{"compound": "thermal ALD of Ni2Al3 on Al-terminated Ni2Al3(10-11) from Ni(acac)2, then Al(CH3)3", "system": "doses: 10 Pa for 2 s then 100 Pa for 10 s, with 5 s purges, acac: acetylacetonate", "method": "a mean-field microkinetic model on rev-vdW-DF2 (worse than guessing on published processes)", "remark": "this model missed its lab check; the precursor already loosens a ligand as it lands; the model has no sink for the precursor's carbon, so any that stays limits growth; the cycles deposit an excess of the co-reactant's metal, with solid C favoured; the co-reactant alone keeps depositing its own metal", "net Al growth per cycle (400 °C) [atoms/nm²]": 3.6, "net Ni growth per cycle (400 °C) [atoms/nm²]": 0.00}
{"compound": "thermal ALD of RuAl on Al/Ru-terminated RuAl(110) from Ru(EtCp)2, then Al(C2H5)3", "system": "doses: 10 Pa for 2 s then 100 Pa for 10 s, with 5 s purges", "method": "a mean-field microkinetic model on optB88-vdW//rev-vdW-DF2 (worse than guessing on published processes)", "remark": "this model missed its lab check; the model has no sink for the precursor's carbon, so any that stays limits growth; no growth of RuAl, with solid C favoured; that may be false, as this functional puts deposition too far uphill; not yet steady", "net Al growth per cycle (300 °C) [atoms/nm²]": 0.00, "net Ru growth per cycle (300 °C) [atoms/nm²]": 0.00}
{"compound": "thermal ALD of CuAl on Al/Cu-terminated η2-CuAl(001) (axes b < c < a) from Cu(hfac)(vtms), then Al(CH3)3, then H2", "system": "doses: 10 Pa for 2 s then 100 Pa for 10 s then 100 Pa for 10 s, with 5 s purges, hfac: hexafluoroacetylacetonate, vtms: vinyltrimethylsilane, SiC5H12", "method": "a mean-field microkinetic model on r2SCAN+rVV10//rev-vdW-DF2 (worse than guessing on published processes)", "remark": "this model missed its lab check; the precursor already loosens a ligand as it lands; the model has no sink for the precursor's carbon, so any that stays limits growth; saturation is unsure, as dense layers rebuild the surface; no growth of CuAl, with solid Al2O3 favoured; that may be false, as this functional puts deposition too far uphill; not yet steady", "net Al growth per cycle (100 °C) [atoms/nm²]": -0.019, "net Cu growth per cycle (100 °C) [atoms/nm²]": 0.00}
{"compound": "thermal ALD of IrAl on Al/Ir-terminated IrAl(110) from Ir(acac)3, then Al(N(CH3)2)3, then H2", "system": "doses: 10 Pa for 2 s then 100 Pa for 10 s then 100 Pa for 10 s, with 5 s purges, acac: acetylacetonate", "method": "a mean-field microkinetic model on optB88-vdW//rev-vdW-DF2 (worse than guessing on published processes)", "remark": "this model missed its lab check; the model has no sink for the precursor's carbon, so any that stays limits growth; no growth of IrAl, with solid Al2O3 favoured; that may be false, as this functional puts deposition too far uphill; not yet steady", "net Al growth per cycle (200 °C) [atoms/nm²]": 0.0080}
{"compound": "thermal ALD sequence of Ni(CO)4 followed by Al(CH3CH(CH2)CH3)3 for NiAl growth on (100)-oriented, Al-terminated NiAl", "system": "doses: 10 Pa for 2 s then 100 Pa for 10 s, with 5 s purges", "method": "a mean-field microkinetic model on optB88-vdW//rev-vdW-DF2 (worse than guessing on published processes)", "remark": "this model missed its lab check; growth from the precursor alone may be false; the model has no sink for the precursor's carbon, so any that stays limits growth; saturation is unsure, as dense layers rebuild the surface; no growth of NiAl, with solid C favoured; that may be false, as this functional puts deposition too far uphill; the co-reactant alone keeps depositing its own metal; the precursor alone deposits more if its residues can form a compound; a gap in growth may be false, as a full layer can jam in the model", "net Al growth per cycle (300 °C) [atoms/nm²]": 0.00, "net Ni growth per cycle (300 °C) [atoms/nm²]": 0.00}
{"compound": "thermal ALD of CuAl2 on Al-terminated θ-CuAl2(001) from Cu(hfac)2, then Al(CH3)2Cl, then H2", "system": "doses: 10 Pa for 2 s then 100 Pa for 10 s then 100 Pa for 10 s, with 5 s purges, hfac: hexafluoroacetylacetonate", "method": "a mean-field microkinetic model on RPBE//rev-vdW-DF2 (worse than guessing on published processes)", "remark": "this model missed its lab check; the precursor already loosens a ligand as it lands; the model has no sink for the precursor's carbon, so any that stays limits growth; saturation is unsure, as dense layers rebuild the surface; the cycles deposit an excess of the co-reactant's metal, with solid Al2O3 favoured; the co-reactant alone keeps depositing its own metal; not yet steady", "net Al growth per cycle (400 °C) [atoms/nm²]": 200, "net Cu growth per cycle (400 °C) [atoms/nm²]": 0.016}
{"compound": "thermal ALD of RhAl on Al/Rh-terminated RhAl(110) from [RhCl(PF3)2]2, then Al(CH3)3", "system": "doses: 10 Pa for 2 s then 100 Pa for 10 s, with 5 s purges", "method": "a mean-field microkinetic model on optB88-vdW//rev-vdW-DF2 (worse than guessing on published processes)", "remark": "this model missed its lab check; growth from the precursor alone may be false; saturation is unsure, as dense layers rebuild the surface; no growth of RhAl, with solid C favoured; that may be false, as this functional puts deposition too far uphill; not yet steady; a gap in growth may be false, as a full layer can jam in the model", "net Al growth per cycle (400 °C) [atoms/nm²]": 0.032, "net Rh growth per cycle (400 °C) [atoms/nm²]": 0.030}
{"compound": "thermal ALD of ZrAl3 on Al-terminated D023-ZrAl3(110) from ZrBr4, then AlI3, then H2", "system": "doses: 10 Pa for 2 s then 100 Pa for 10 s then 100 Pa for 10 s, with 5 s purges", "method": "a mean-field microkinetic model on rev-vdW-DF2 (worse than guessing on published processes)", "remark": "this model missed its lab check; saturation is unsure, as dense layers rebuild the surface; no growth of ZrAl3; that may be false, as this functional puts deposition too far uphill", "net Al growth per cycle (200 °C) [atoms/nm²]": 0.00, "net Zr growth per cycle (200 °C) [atoms/nm²]": 0.00}
{"compound": "thermal ALD growth of CoAl (CoH(PF3)4 → Al(N(CH3)2)3 → H2) on CoAl(110) with mixed Al/Co termination", "system": "doses: 10 Pa for 2 s then 100 Pa for 10 s then 100 Pa for 10 s, with 5 s purges", "method": "a mean-field microkinetic model on RPBE//rev-vdW-DF2 (worse than guessing on published processes)", "remark": "this model missed its lab check; growth from the precursor alone may be false; no growth of CoAl, with solid C favoured; that may be false, as this functional puts deposition too far uphill; the amount may depend on the film's assumed reach; not yet steady", "net Al growth per cycle (400 °C) [atoms/nm²]": 0.16}